First-principles data

According to r²SCAN+rVV10, a substitutionally disordered alloy of Mg0.625Cd0.375GeAs2 (I-42d, No. 122) has an E_form of -0.27 eV/atom. At the r²SCAN with HSE06 band edges level, the V_Si defect in Ge7Si25 (P1, No. 1) (position 1a, x/a = 0.87, y/b = 0.88, z/c = 0.13) (remark: further charges may be stable) shows an unpaired electron number in the q = 0 state of 0.00, an unpaired electron number in the q = -1 state of 1 and an unpaired electron number in the q = -2 state of 0.00.